When Ca2CdSeO6 (R-3, no. 148) is calculated with r2SCAN meta-GGA (remark: doubtful), the hole effective mass (harmonic mean over directions) is 2.517 m₀. We ran r2SCAN+D3(BJ) on CaS2 (Cmcm, no. 63) and found that its hole effective mass (harmonic mean over directions) is 0.545 m₀. When Ca2HgP2 (I4/mmm, no. 139) is calculated with r2SCAN meta-GGA (remark: doubtful: the gap is so narrow that the bands may be inverted), the hole effective mass (harmonic mean over directions) is 0.400 m₀. When InAl4As3P2 (Imm2) is calculated with LAK, the hole effective mass (harmonic mean over directions) is 0.361 m₀. We ran AM05 on CaCdOTe (P63mc) and found that its hole effective mass (harmonic mean over directions) is 0.263 m₀. We ran rMS-RPBEl on BaHfAs2O8 (P-3, no. 147) and found that its hole effective mass (harmonic mean over directions) is 2.085 m₀. When Hf3Se5Te (R3) is calculated with rVV10 (remark: doubtful: the gap is so narrow that the bands may be inverted), the hole effective mass (harmonic mean over directions) is 0.234 m₀. When KMgAuSe2 (P2/c, no. 13) is calculated with optB88-vdW (remark: doubtful), the hole effective mass (harmonic mean over directions) is 0.894 m₀. We ran DFT-LDA on NaInS2 (P3m1) (remark: doubtful) and found that its hole effective mass (harmonic mean over directions) is 0.672 m₀. We ran LMBJ on SrYAgS2Se (Cmcm, no. 63) and found that its hole effective mass (harmonic mean over directions) is 0.763 m₀. When AgCuIn2Se3S (P1, no. 1) is calculated with r2SCAN meta-GGA (remark: doubtful: the gap is so narrow that the bands may be inverted), the hole effective mass (harmonic mean over directions) is 0.160 m₀. When Sr2Ag2AsPO8 (Amm2, no. 38) is calculated with AM05, the hole effective mass (harmonic mean over directions) is 1.772 m₀.